First-principles data

Within optB88-vdW//rev-vdW-DF2, adsorbed cyclo[CH2CH2CH2CH2CH2] on the Al-terminated RuAl(100) surface (remark: the same calculation in rev-vdW-DF2 missed its lab check on binding energies) is found to have a harmonic free energy of adsorption at 10 Pa (200 °C) of 0.64 eV, a harmonic free energy of adsorption at 10 Pa (300 °C) of 0.87 eV and a harmonic free energy of adsorption at 10 Pa (400 °C) of 1.09 eV. SiH2I2 on Si-terminated NbSi2(10-12) was studied in r²SCAN+rVV10//rev-vdW-DF2 (remark: the same calculation in rev-vdW-DF2 missed its lab check on binding energies; an adsorbate has partly split; some starts fell apart, so it may be short-lived), where its harmonic free energy of adsorption at 10 Pa (200 °C) equals -0.31 eV, its harmonic free energy of adsorption at 10 Pa (300 °C) equals -0.05 eV and its harmonic free energy of adsorption at 10 Pa (400 °C) equals 0.20 eV. Within optB88-vdW//rev-vdW-DF2, SiCl4 on Si-terminated Mo3Si(110) (remark: the same calculation in rev-vdW-DF2 missed its lab check on binding energies) is found to have a harmonic free energy of adsorption at 10 Pa (200 °C) of 0.63 eV, a harmonic free energy of adsorption at 10 Pa (300 °C) of 0.86 eV and a harmonic free energy of adsorption at 10 Pa (400 °C) of 1.09 eV. Within optB88-vdW//rev-vdW-DF2, NH3 adsorbed on Mo/Si-terminated tetragonal MoSi2(110) (remark: the same calculation in rev-vdW-DF2 missed its lab check on binding energies) is found to have a harmonic free energy of adsorption at 10 Pa (200 °C) of -0.05 eV, a harmonic free energy of adsorption at 10 Pa (300 °C) of 0.17 eV and a harmonic free energy of adsorption at 10 Pa (400 °C) of 0.38 eV. cyclo[CH(CH2CH3)CH2CH2CH2CH2] adsorbed on Si-terminated IrSi(011) (axes b < a < c) was studied in optB88-vdW//rev-vdW-DF2 (remark: the same calculation in rev-vdW-DF2 missed its lab check on binding energies), where its harmonic free energy of adsorption at 10 Pa (200 °C) equals 0.45 eV, its harmonic free energy of adsorption at 10 Pa (300 °C) equals 0.70 eV and its harmonic free energy of adsorption at 10 Pa (400 °C) equals 0.96 eV. Al(iPr-amd)Cl2 on the Al/Co-terminated CoAl(110) surface (iPr-amd: N,N'-diisopropylacetamidinate) was studied in r²SCAN+rVV10//rev-vdW-DF2 (remark: the same calculation in rev-vdW-DF2 missed its lab check on binding energies; the program warned about an electronic state; the slab's lower magnetic state isn't used), where its harmonic free energy of adsorption at 10 Pa (200 °C) equals -0.35 eV, its harmonic free energy of adsorption at 10 Pa (300 °C) equals -0.02 eV and its harmonic free energy of adsorption at 10 Pa (400 °C) equals 0.32 eV. Within RPBE//rev-vdW-DF2, AlCl2I on Al/Rh-terminated RhAl(110) (remark: the same calculation in rev-vdW-DF2 missed its lab check on binding energies; a pose with a barely broken bond is lower; some starts fell apart, so it may be short-lived) is found to have a harmonic free energy of adsorption at 10 Pa (200 °C) of 0.04 eV, a harmonic free energy of adsorption at 10 Pa (300 °C) of 0.30 eV and a harmonic free energy of adsorption at 10 Pa (400 °C) of 0.55 eV. C2H4(ads) on Al-terminated CuAl2(001), θ phase was studied in rev-vdW-DF2 (remark: this method missed its lab check on binding energies), where its harmonic free energy of adsorption at 10 Pa (200 °C) equals 0.03 eV, its harmonic free energy of adsorption at 10 Pa (300 °C) equals 0.28 eV and its harmonic free energy of adsorption at 10 Pa (400 °C) equals 0.53 eV. Within rev-vdW-DF2, CH3C(CH3)NC(CH3)O adsorbed on Cu(111) (remark: this method missed its lab check on binding energies) is found to have a harmonic free energy of adsorption at 10 Pa (200 °C) of 0.70 eV, a harmonic free energy of adsorption at 10 Pa (300 °C) of 1.02 eV and a harmonic free energy of adsorption at 10 Pa (400 °C) of 1.33 eV. atomic Cl adsorbed on Mo(111) was studied in r²SCAN+rVV10//rev-vdW-DF2 (remark: the same calculation in rev-vdW-DF2 missed its lab check on binding energies), where its harmonic free energy of adsorption at 10 Pa (200 °C) equals -3.64 eV, its harmonic free energy of adsorption at 10 Pa (300 °C) equals -3.44 eV and its harmonic free energy of adsorption at 10 Pa (400 °C) equals -3.25 eV. Within r²SCAN+rVV10//rev-vdW-DF2, adsorbed cyclo[CH2CH2CH2CHCH] on the Si-terminated TaSi2(10-12) surface (remark: the same calculation in rev-vdW-DF2 missed its lab check on binding energies) is found to have a harmonic free energy of adsorption at 10 Pa (200 °C) of 0.13 eV, a harmonic free energy of adsorption at 10 Pa (300 °C) of 0.41 eV and a harmonic free energy of adsorption at 10 Pa (400 °C) of 0.68 eV. adsorbed cyclo[C(CH2CH3)(SiH3)CHCHCHCH] on the Si-terminated CoSi2(111) surface was studied in optB88-vdW//rev-vdW-DF2 (remark: the same calculation in rev-vdW-DF2 missed its lab check on binding energies), where its harmonic free energy of adsorption at 10 Pa (200 °C) equals 0.59 eV, its harmonic free energy of adsorption at 10 Pa (300 °C) equals 0.85 eV and its harmonic free energy of adsorption at 10 Pa (400 °C) equals 1.10 eV. CH3CH(CH3)CH3 on Al-terminated Al3Ti(110) was studied in optB88-vdW//rev-vdW-DF2 (remark: the same calculation in rev-vdW-DF2 missed its lab check on binding energies), where its harmonic free energy of adsorption at 10 Pa (200 °C) equals 0.67 eV, its harmonic free energy of adsorption at 10 Pa (300 °C) equals 0.89 eV and its harmonic free energy of adsorption at 10 Pa (400 °C) equals 1.10 eV. adsorbed WOI2 on W(110) was studied in rev-vdW-DF2 (remark: this method missed its lab check on binding energies; some starts fell apart, so it may be short-lived), where its harmonic free energy of adsorption at 10 Pa (200 °C) equals -4.64 eV, its harmonic free energy of adsorption at 10 Pa (300 °C) equals -4.34 eV and its harmonic free energy of adsorption at 10 Pa (400 °C) equals -4.04 eV. adsorbed BHF2 on Ru(0001) was studied in optB88-vdW//rev-vdW-DF2 (remark: the same calculation in rev-vdW-DF2 missed its lab check on binding energies), where its harmonic free energy of adsorption at 10 Pa (200 °C) equals 0.21 eV, its harmonic free energy of adsorption at 10 Pa (300 °C) equals 0.44 eV and its harmonic free energy of adsorption at 10 Pa (400 °C) equals 0.68 eV. tmeda adsorbed on Ni/Si-terminated NiSi(111) (tmeda: tetramethylethylenediamine) was studied in rev-vdW-DF2 (remark: this method missed its lab check on binding energies), where its harmonic free energy of adsorption at 10 Pa (200 °C) equals -0.16 eV, its harmonic free energy of adsorption at 10 Pa (300 °C) equals 0.15 eV and its harmonic free energy of adsorption at 10 Pa (400 °C) equals 0.45 eV.